Crystal, Symmetry, Functional, Heat of formation [eV per atom]
tetragonal Sn5S4Se, No. 87, PET-OMat-S (machine-learned potential), -0.42